First-principles data

Compound  Space group  Functional  Effective mass of electrons [mₑ]
triclinic Na₄TeO₅  P1̄, No. 2  r2SCAN  0.48
spinel Co3Se4  Fd-3m  r2SCAN  1.10